Task: estimate the HSE result for orthorhombic tellurium dioxide (P2_12_12_1) (wavelength: 532).
Answer: HSE06 refractive index at 532 nm 2.19 and HSE06 birefringence at 532 nm 0.088